Q: What does HSE03+SOC give for a (11-20) slab of TiNbMo [P3m1, no. 156] (4.5 Å slab) (remark: doubtful: it includes the strain energy of another functional's geometry)?
A: The surface energy is 2.42 J/m².